At the DFT-LDA level, SiP (space group R3m) (remark: doubtful: it includes the strain energy of another functional's geometry) shows an energy relative to the R-3m structure of -1.77 meV/atom.